Calculated properties

[PBEsol+DMFT at 600 K] BeMnCl4 (I-4, No. 82), double counting: following, kelvin: 600: relative DMFT spectral weight of the magnetic ions at the poorer gap edge (taken as 0 for no gap or a gap set by a wide band) = 35 %, DMFT lasting moment m averaged over the Mn sites = 4.9 μ_B
[PBEsol+DMFT at 1200 K] LiMnO2 (P2_1/c, No. 14), double counting: following, kelvin: 1200: relative DMFT spectral weight of the magnetic ions at the poorer gap edge (taken as 0 for no gap or a gap set by a wide band) = 65 %